Calculated properties

Formula & System & Method & Remark & Shortest Nb–Si bond length between adsorbate and surface [angstrom] \\
\hline
Nb* on Si-terminated NbSi$_{2}$(10$\bar{1}$2) pre-covered with 15.6 Si nm⁻² & 1.53 nm² cell & rev-vdW-DF2 & the surface itself rearranges; the layer rearranges into a lower form than its reference; an adsorbed state may be short-lived; the layer has a lower arrangement that the search missed; the layer is metastable & 2.48 \\